r²SCAN gives TiMoGe2Si2 (space group Amm2) (+2% uniaxial strain along [001]) a lowest optical phonon frequency at Γ (imaginary shown as negative) of 136.5 cm^-1. HSE06 gives Ba2HfS2Se2 (space group I4/mmm) (-1.2% biaxial strain in the (001) plane) a lowest optical phonon frequency at Γ (imaginary shown as negative) of 59.83 cm^-1.